Simulation summary

1. isolated Rh adatom at a close-packed step edge of Cu(100): transition-state theory on r2SCAN+rVV10 (remark: this method missed its lab check on barriers; the adatom is metastable, as it's lower once it enters or rearranges the surface) interlayer mass-transport rate per path, hopping mechanism, downward, at 25 °C 5.8e-13 s⁻¹, interlayer mass-transport rate per path, hopping mechanism, downward, at 100 °C 5.9e-08 s⁻¹, interlayer mass-transport rate per path, hopping mechanism, downward, at 250 °C 0.030 s⁻¹, interlayer mass-transport rate per path, hopping mechanism, downward, at 400 °C 44 s⁻¹